{"formula": "AgMn2InTe4", "sg": "I-42m", "xc": "HSE06", "calculated smallest direct gap [eV]": 2.074, "largest spin moment on one atom [μB]": 4.606}
{"formula": "AlNaCs2F6", "sg": "Fm-3m", "xc": "B3LYP", "calculated smallest direct gap [eV]": 9.098}
{"formula": "Cs2CaI4", "sg": "I4/mmm", "case": "+1.6% biaxial strain in the (001) plane", "xc": "HSE06", "calculated smallest direct gap [eV]": 4.884}
{"formula": "Hg2Cd2Mg2TeS5", "sg": "C2", "case": "[010] axis strained by +3%, remaining dimensions unchanged", "xc": "r²SCAN", "calculated smallest direct gap [eV]": 1.031}